Crystal, System, Functional, Remark, PE vs. resting slab + distant projectile [eV]
"Si(100)-(2×1), with one Br on each dimer atom", "one impact of a neutral 75 eV Ar atom, incident along the normal, aimed at a point 0.1 Å from the highest atom, which is Br, on a line that passes 0.10 Å from Br 2.1 Å above the top and 0.70 Å from Si at the top, slab at 0 K, at the moment of the greatest force on the projectile", r²SCAN+rVV10 on r²SCAN geometries, "not checked against measurements; one trajectory, not a mean", 52.04
fluorinated monoclinic HfO₂(1̄11) at a coverage of 18.3 F nm⁻², "one impact of a neutral 50 eV Ar atom, incident at 75° from the normal, on a line that passes 1.62 Å from F 0.6 Å above the top and 1.93 Å from F 1.8 Å above the top, slab at 0 K, at the moment of the greatest force on the projectile", RPBE on r²SCAN geometries, "not checked against measurements; one trajectory, not a mean", 8.48
single-layer WS₂ nanosheet, "one impact of a neutral 35 eV Ar atom, incident normally, aim point 0.1 Å from the uppermost atom, S, path passing top-level S at 0.10 Å and W 1.6 Å below the top at 1.73 Å, slab at 0 K, at the instant the projectile feels the largest force", PBEsol on r²SCAN geometries, "not checked against measurements; one trajectory, not a mean", 16.31
pristine Cu(111), "one impact of a neutral 5 eV F atom, 0° incidence along the surface normal, b = 0.71 Å and b = 1.90 Å for two top-layer Cu atoms, T_s = 0 K, when the projectile feels the largest force", RPBE on r²SCAN geometries, "not checked against measurements; one trajectory, not a mean", 2.38
a-SiO₂ (free OH areal density 1.4 nm⁻²), "one impact of a neutral 25 eV Kr atom, incident along the normal, aimed at a point 0.1 Å from the highest Si atom, on a line that passes 1.28 Å from O at the top and 1.96 Å from H 0.1 Å above the top, slab at 0 K, at the moment of the greatest force on the projectile", r²SCAN+rVV10 on r²SCAN geometries, "not checked against measurements; one trajectory, not a mean; a learned potential made the glass", 10.63
β-Si₃N₄(0001) surface with 6.0 NH₂/nm² and 6.0 NH/nm², "one impact of a neutral 25 eV Ar atom, incident along the normal, on a line that passes 1.55 Å from H 0.1 Å above the top and 0.40 Å from H 0.8 Å below the top, slab at 0 K, at the moment of the greatest force on the projectile", DFT (r2SCAN), "not checked against measurements; one trajectory, not a mean", 10.68
pristine W(110), "one impact of a neutral 5 eV Cl atom, perpendicular impact, aimed 0.87 Å laterally from a surface W at the very top and 0.84 Å from a deeper W 2.1 Å beneath the top, 0 K slab, at the instant of greatest force on the projectile", r²SCAN+rVV10 on r²SCAN geometries, "not checked against measurements; one trajectory, not a mean", 2.08